{"compound": "thermal atomic layer deposition of Mo3Si from Mo(CO)6 followed by Si2H6 on the Si-terminated Mo3Si(110) surface", "system": "doses: 10 Pa for 2 s then 100 Pa for 10 s, with 5 s purges", "method": "a mean-field microkinetic model on r²SCAN+rVV10//rev-vdW-DF2 (worse than guessing on published processes)", "remark": "this model missed its lab check; growth from the precursor alone may be false; the model has no sink for the precursor's carbon, so any that stays limits growth; no growth of Mo3Si; that may be false, as this functional puts deposition too far uphill", "net Mo growth per cycle (400 °C) [atoms/nm²]": 0.025, "net Si growth per cycle (400 °C) [atoms/nm²]": 0.051}